Calculations on the Zr16Si4C5N15(10-13) surface [P3m1, trigonal] with r²SCAN yield a specific surface energy of 2.37 J/m2.
With r²SCAN, we obtain for NaY5W12O32 [Pm, monoclinic] a density of 8.46 g/cm3 and a cohesive energy (E_coh) of 6.72 eV per atom.